Simulation summary

According to r2SCAN+rVV10, the reaction Sn-O + CH3OH → Sn-OCH3 + H-O of one molecule with one Sn-O bond in non-crystalline SnO2 (at one 2.28 Å bond picked as typical, with the attacked Sn bonded to 6 O, and the leaving O to 3 Sn at angles of 100° and 136° to the bond) (remark: this method missed its lab check on reaction energies; a learned potential made the glass; other bonds change too; the search is unsure in glasses with a metal; the molecule falls apart with no barrier) has an energy of reaction from the separated gas molecule and glass, negative when energetically favored of 3.36 eV.